Simulation summary

- MnGaGe (space group #129): DFT (LDA) density of states within about 0.2 eV of the Fermi level 0.760 states/eV per atom, spin polarisation near the Fermi level -23.32 %, largest spin moment on one atom 2.015 μB [experimental value: ordered moment = 1.66 μB (Cu2Sb type, for Mn, M(I) site)]